Simulation summary

With HSE06, we obtain for the neutral V(Mo) defect (site 1 of 3) in TaMo3Se7Te (P3m1) (36-atom cell, μ_i = μ_i(pure element)) (remark: doubtful: it includes the strain energy of another functional's geometry) a ΔE_f of 4.73 eV.

With PET-OMat-S+D3(BJ) (machine-learned potential), we obtain for the neutral Mg(Ca) defect in Rb2CaMgSb2 (P-4m2) (24-atom cell, μ_i = μ_i(pure element)) a ΔE_f of 0.76 eV.

With optB88-vdW, we obtain for the neutral Ta(Mo) defect in TaMo2 (I4/mmm) (27-atom cell, Ta-rich growth conditions) (remark: doubtful: it includes the strain energy of another functional's geometry) a ΔE_f of -0.20 eV.

Calculations on the neutral Pd(i) defect in PdAu6 (P4/mmm) (28-atom cell, Au-rich growth conditions) with PBEsol yield a ΔE_f of -0.98 eV.

Calculations on the neutral Au(Ga) defect (next to 4 Au and 6 Cu) in Au3Cu7Ga4 (P-1) (28-atom cell, μ_i = μ_i(pure element)) with PBEsol yield a ΔE_f of 0.25 eV.

Calculations on the neutral V(Sr) defect in SrLa2Ag (P4mm) (32-atom cell, μ_i = μ_i(pure element)) with PBEsol yield a ΔE_f of 1.23 eV.

Calculations on the neutral H(i) defect in ScCoP (Pnma) (24-atom cell, μ_i = μ_i(pure element)) with PBEsol yield a ΔE_f of 0.05 eV.

Calculations on the neutral V(O) defect (next to 1 Li) in LiYMo3O8 (P3m1) (26-atom cell, μ_i = μ_i(pure element)) with HSE06 yield a ΔE_f of 5.54 eV.

Calculations on a neutral B vacancy in Al3B2As5 (Cm) (30-atom cell, from the pure elements) with PET-OMat-S (machine-learned potential) yield a ΔE_f of 1.32 eV.

Calculations on the neutral V(Ca) defect in Ca2AgCu3Sn4 (P-4m2) (30-atom cell, μ_i = μ_i(pure element)) with HSE06 (remark: doubtful: it includes the strain energy of another functional's geometry) yield a ΔE_f of 3.23 eV.

Calculations on a neutral Ta-on-Nb antisite (site 1 of 5) in TaNb7AsP7 (P2) (32-atom cell, from the pure elements) with r2SCAN yield a ΔE_f of 0.17 eV.

With PET-OMAD-S (machine-learned potential), we obtain for the neutral Au(i) defect in Ba3Au4Al4 (I-42m) (33-atom cell, μ_i = μ_i(pure element)) a ΔE_f of 0.66 eV.

With HSE06+D3(BJ), we obtain for the neutral V(Se) defect (site 4 of 4) in SnPt3S4Se4 (Cm) (36-atom cell, μ_i = μ_i(pure element)) (remark: doubtful: it includes the strain energy of another functional's geometry) a ΔE_f of 3.09 eV.

Calculations on the neutral V(Sc) defect in ScCoZn (P31m) (27-atom cell, μ_i = μ_i(pure element)) with SevenNet-0 (machine-learned potential) (remark: doubtful: it relaxed to a cell whose proportions differ from the given one's by over 8%) yield a ΔE_f of 1.70 eV.

With MACE-MPA-0 (machine-learned potential), we obtain for a neutral Mn-on-Ti antisite in Ti4MnSe8 (I-4m2) (26-atom cell, from the pure elements) a ΔE_f of 1.71 eV.

With rev-vdW-DF2, we obtain for the neutral V(Pb) defect (site 2 of 4) in Pb7SnSe8 (P-1) (32-atom cell, μ_i = μ_i(pure element)) a ΔE_f of 2.10 eV.

With SCAN+rVV10, we obtain for the neutral V(Nb) defect in Nb2Cr3Si (P6_3/mmc) (36-atom cell, μ_i = μ_i(pure element)) (remark: doubtful: it includes the strain energy of another functional's geometry) a ΔE_f of 5.03 eV.

Calculations on the neutral V(Ca) defect in CaRh2GaGe (I4mm) (25-atom cell, μ_i = μ_i(pure element)) with HSE06 (remark: doubtful: it includes the strain energy of another functional's geometry) yield a ΔE_f of 3.57 eV.

With MACE-MPA-0 (machine-learned potential), we obtain for the neutral Al(Hf) defect in HfNi4Al3 (P4/mmm) (32-atom cell, μ_i = μ_i(pure element)) a ΔE_f of 0.05 eV.

With LDA, we obtain for the neutral Sb(Te) defect (site 2 of 3) in Sc5SbTe5 (P-1) (33-atom cell, μ_i = μ_i(pure element)) (remark: doubtful: it includes the strain energy of another functional's geometry) a ΔE_f of 0.72 eV.

Calculations on a neutral Se-on-Te antisite in Rb3NbSeTe3 (R3m) (32-atom cell, from the pure elements) with PBEsol yield a ΔE_f of -0.64 eV.

Calculations on the neutral N(i) defect in ScHf5N5 (P-1) (33-atom cell, μ_i = μ_i(pure element)) with r2SCAN (remark: doubtful) yield a ΔE_f of -3.77 eV.

Calculations on a neutral H interstitial in Mg3MnN3 (P-3) (42-atom cell, from the pure elements) with PET-OMat-S (machine-learned potential) yield a ΔE_f of 0.30 eV.

Calculations on the neutral Al(Ga) defect in Fe6Ga2Al (C2/m) (27-atom cell, μ_i = μ_i(pure element)) with PET-OMat-S (machine-learned potential) yield a ΔE_f of -0.35 eV.